Computed values

TaVSe8 (P422)
functional: DFT-PBEsol
N(E) within ~0.4 eV of EF: 0.308 states/eV per atom